{"compound": "As2CaMg2", "space_group": "P-3m1", "system": "(10-11) surface", "method": "r2SCAN+rVV10", "semilocal electron affinity [eV]": 2.19, "semilocal ionisation energy [eV]": 3.74}